First-principles data

Within rVV10, PbIn2Cl2Br2 in C2/m (biaxially strained by +2.4% in the (001) plane) is found to have a strain energy per atom of 1.460 meV per atom and a ⟨σ∥⟩ (tension positive) of 0.255 GPa.